compound	space group	theory	result
YOF	P21/c	r2SCAN meta-GGA	electron DOS effective mass 0.55 m0; conduction band effective density of states N_c at 300 K 1e+19 cm^-3; splitting between the lowest and second-lowest conduction bands 0.43 eV; m_h 2.0 m0; hole DOS mass m_dh 8.6 m0; N_V (300 K) 6.3e+20 cm^-3
CaZnOS	Pca21	r2SCAN shifted to the HSE06 gap	real part of the refractive index for E ∥ a at 589 nm 2.07; RI at 589 nm (along b) 2.13; refractive index along the c axis at 589 nm 2.09
BaAg3Ga	Imma	r2SCAN meta-GGA	plasma energy ħω_p 3.30 eV; root mean square (RMS) electron velocity on the Fermi surface 5.43 ×10⁵ m/s; ρλ 25.8 ×10⁻¹⁶ Ω m²; minimum plasma frequency 3.24 eV; max. plasma freq. 3.40 eV; product of resistivity and electron mean free path along the most favourable axis 23.4 ×10⁻¹⁶ Ω m²
Ca2Pd2Pt6P	Amm2	r2SCAN meta-GGA	plasma energy ħω_p 3.48 eV; root mean square (RMS) electron velocity on the Fermi surface 4.67 ×10⁵ m/s; ρλ 20.0 ×10⁻¹⁶ Ω m²; minimum plasma frequency 2.23 eV; max. plasma freq. 4.45 eV; product of resistivity and electron mean free path along the most favourable axis 12.8 ×10⁻¹⁶ Ω m²
Rb4AuHBr2	P2/m	r2SCAN+rVV10	mean net atomic charge of Rb from Bader analysis 0.81 e; mean net atomic charge of Au from Bader analysis -0.79 e; mean net atomic charge of H from Bader analysis -0.79 e; mean net atomic charge of Br from Bader analysis -0.83 e
C4H8BrNO2	P212121	r2SCAN with spin–orbit coupling	hole-band spin splitting 28 meV; valence-band spin-splitting coefficient α 0.17 eV Å; energy separation of the spin-split conduction bands 0.00 meV
Ag(NO3)2	C2/c	r2SCAN+rVV10 shifted to the HSE06 gap	RI at 589 nm (along b) 1.65; RI at 589 nm (vibration direction 6° from a) 1.38; index of refraction at 589 nm almost perpendicular to the ab-plane 1.31
Mg6AgAu	P-6m2	r2SCAN meta-GGA	Ag 4d electron count per atom (filled states) 9.9; centroid of the occupied Ag 4d PDOS (E_F = 0) -5.34 eV; Au 5d electron count per atom (filled states) 9.8; centroid of the occupied Au 5d PDOS (E_F = 0) -5.03 eV
LiCeUSe4	Imma	r2SCAN+rVV10	formation energy from the elements -1.69 eV/atom
K2UO4	I4/mmm	r2SCAN shifted to the HSE06 gap	direct absorption edge (α = 1 μm⁻¹) 4.68 eV; theoretical optical absorption onset relative to E_g 0.76 eV; direct absorption edge (α = 10 μm⁻¹) 4.73 eV; optical absorption coefficient for vertical transitions at a wavelength of 589 nm 0.00 per μm; theoretical maximum power conversion efficiency of a 0.5 μm thick solar cell from direct absorption 0.0 %
Cs2HfI5Cl	I4mm	r2SCAN+rVV10	electron mass m* in the basal (ab) plane 0.79 m0
Ag6SnBi	Pmm2	r2SCAN meta-GGA	intensity reflection coefficient at 450 nm 62 %; intensity reflection coefficient at 550 nm 65 %; intensity reflection coefficient at 633 nm 68 %; intensity reflection coefficient at 650 nm 68 %
Sr2PdAgN	P4/mmm	r2SCAN meta-GGA	bare conduction-electron plasma energy E_p 3.00 eV; unscreened plasma energy (minimum over polarisation directions) 2.38 eV; lowest plasmon energy ħω_pl 9.64 eV; solar absorptance of an opaque sample 54 %; T_vis of a 10 nm film 38 %; hyperbolic bandwidth 0.28 eV
Ta4Cr3Fe	Pmmm	r2SCAN meta-GGA	real part of the dielectric function at 633 nm 12; imaginary part of the dielectric constant at a wavelength of 633 nm 26
C16H20NiO10	P-1	r2SCAN+rVV10	energy above the convex hull 151 meV/atom; cohesion energy 4.86 eV/atom; crystallographic density D_x 1.81 g/cm³
Fe4OF6	P42/nmc	r2SCAN+U	electron mass m* in the basal (ab) plane 0.51 m0; electron mass parallel to the c-axis 0.48 m0